Calculated properties

With HSE, we obtain for In4GaP4As (1 0 0) [I-4m2] (t_film = 4.1 Å) (remark: doubtful: it includes the strain energy of another functional's geometry) a surface energy of 0.53 J/m2.
Calculations on ZrAg2In (1 1 0) [P4mm] (t_film = 9.0 Å) with r²SCAN yield a surface energy of 1.17 J/m2.
Calculations on NaAgC2 (1 1 0) [P4/mmm] (t_film = 10.5 Å) with PBEsol+D3(BJ) (remark: doubtful: it includes the strain energy of another functional's geometry) yield a surface energy of 0.36 J/m2.
Calculations on the (110) surface of NpTe [Pm-3m] (10.4 Å film) with r²SCAN (remark: doubtful: it includes the strain energy of another functional's geometry) yield a surface energy of 0.35 J/m2.
With SCAN+rVV10, we obtain for the (10-10) surface plane of kotulskite (palladium monotelluride) (t_film = 7.2 Å) a surface energy of 0.61 J/m2.
Calculations on the (010) surface of TaMoSi [Ima2] (12.0 Å film) with GGA-PBEsol yield a surface energy of 3.16 J/m2.
With GGA-PBEsol, we obtain for Ag2HgGeSe4 (1 0 0) [I-42m] (t_film = 11.8 Å) a surface energy of 0.39 J/m2.
Calculations on RbNaSe (1 0 0) [P4/nmm] (t_film = 12.0 Å) with r²SCAN yield a surface energy of 0.39 J/m2.
With r²SCAN+rVV10, we obtain for Rh4NiZn (1 0 0) [C2/m] (t_film = 13.0 Å) a surface energy of 2.25 J/m2.
Calculations on SrScCuTe3 (0 1 0) [P2_1/m] (t_film = 6.3 Å) with optB88-vdW (remark: doubtful: it includes the strain energy of another functional's geometry) yield a surface energy of 0.79 J/m2.
Calculations on Pd7In (1 0 0) [I4/mmm] (t_film = 7.8 Å) with HSE (remark: doubtful: it includes the strain energy of another functional's geometry) yield a surface energy of 1.43 J/m2.
With r²SCAN, we obtain for NbMoN (11-20) [P3m1] (t_film = 6.2 Å) a surface energy of 2.21 J/m2.
With HSE, we obtain for tribarium tungstate (0 1 0) [C2/m] (t_film = 9.1 Å) a surface energy of 0.85 J/m2.
Calculations on PdZn3 (1 0 0) [I4/mmm] (t_film = 9.2 Å) with r²SCAN+SOC (remark: doubtful: it includes the strain energy of another functional's geometry) yield a surface energy of 1.43 J/m2.
Calculations on the (010) surface of CdZnSeTe [Cc] (12.9 Å film) with GGA-PBEsol yield a surface energy of 0.32 J/m2.
With HSE, we obtain for RhPt5 (1 0 0) [Cmmm] (t_film = 7.8 Å) (remark: doubtful: it includes the strain energy of another functional's geometry) a surface energy of 2.04 J/m2.